Calculated properties

## TiCuGeSi (P4/nmm), (100) surface, 9.0 Å film
LDA results
remark: doubtful: it includes the strain energy of another functional's geometry
γ_surf: 2.20 J/m²

## Zn5Au(0 1 0) surface (P2_1/m, #11), 4.0 Å thin film
HSE06 results
remark: doubtful: it includes the strain energy of another functional's geometry
γ_surf: 0.96 J/m²

## Ir5TiSc4(1 1 0) surface (P4/mmm, #123), 6.5 Å thin film
PET-OMAD-S (machine-learned potential) results
γ_surf: 2.03 J/m²

## Ga2Nb2Ti(1 0 0) surface (P4/mbm, #127), 13.6 Å thin film
HSE06 results
remark: doubtful: it includes the strain energy of another functional's geometry
γ_surf: 2.70 J/m²

## AgNiZr4(1 0 1) surface (P4/mcc, #124), 6.2 Å thin film
r²SCAN results
γ_surf: 1.65 J/m²

## RhMoZr6(1 0 0) surface (I4/mmm, #139), 4.6 Å thin film
r2SCAN+D3(BJ)-ATM results
γ_surf: 1.77 J/m²

## Co2RhNb2(1 0 0) surface (P4/mbm, #127), 10.1 Å thin film
HSEsol results
remark: doubtful: it includes the strain energy of another functional's geometry
γ_surf: 3.18 J/m²

## In5Te2Se2S(11-20) surface (R3m, #160), 6.2 Å thin film
SevenNet-l3i5 (machine-learned potential) results
γ_surf: 0.16 J/m²

## Ga2Co3Fe(1 0 1) surface (P4/mmm, #123), 8.1 Å thin film
PET-OMat-S (machine-learned potential) results
γ_surf: 2.24 J/m²

## BeZn3S2Se2 (R3m), (11-20) surface, 7.6 Å film
SG4 results
remark: doubtful: it includes the strain energy of another functional's geometry
γ_surf: 0.41 J/m²

## Bi2OSF2(1 1 0) surface (Pmc2_1, #26), 6.9 Å thin film
SevenNet-0+D3(BJ) (machine-learned potential) results
γ_surf: 0.48 J/m²

## NaKPH(11-20) surface (P3m1, #156), 12.4 Å thin film
r2SCAN+D3(BJ)-ATM results
γ_surf: 0.48 J/m²

## Co2B (I4/mcm), (100) surface, 4.9 Å film
GGA-PBEsol results
γ_surf: 3.61 J/m²

## Bi2HgCaBa(0 1 0) surface (Cmc2_1, #36), 9.3 Å thin film
HSE06 results
remark: doubtful: it includes the strain energy of another functional's geometry
γ_surf: 0.44 J/m²

## InCrO3 (Pnma), (001) surface, 7.7 Å film
LDA+U results
remark: not the ground state; doubtful: it includes the strain energy of another functional's geometry
γ_surf: 1.96 J/m²

## CrTaGe(10-10) surface (P-62m, #189), 11.6 Å thin film
GGA-PBEsol results
γ_surf: 2.70 J/m²

## InRh2Zr2(1 0 0) surface (P4/mbm, #127), 7.5 Å thin film
HSE06 results
remark: doubtful: it includes the strain energy of another functional's geometry
γ_surf: 1.78 J/m²

## NiTiHf2(1 1 0) surface (P4/mmm, #123), 4.4 Å thin film
HSE06 results
remark: doubtful: it includes the strain energy of another functional's geometry
γ_surf: 1.57 J/m²

## Heusler SnNi2Nb(1 1 0) surface, 10.8 Å thin film
PET-OMat-S (machine-learned potential) results
γ_surf: 1.31 J/m²

## SnGeTe3(0 1 0) surface (Ima2, #46), 18.9 Å thin film
GGA-PBEsol results
γ_surf: 0.18 J/m²

## AlAu2(1 1 0) surface (Fm-3m, #225), 12.7 Å thin film
r²SCAN results
γ_surf: 0.95 J/m²

## NbW2 (Cmmm), (100) surface, 4.8 Å film
HSE06 results
remark: doubtful: it includes the strain energy of another functional's geometry
γ_surf: 3.91 J/m²

## CuBaPS4(1 0 0) surface (I-4, #82), 16.9 Å thin film
GGA-PBEsol results
γ_surf: 0.18 J/m²

## Au8Rh(1 0 0) surface (I4/mmm, #139), 8.6 Å thin film
PET-OMat-S (machine-learned potential) results
γ_surf: 0.96 J/m²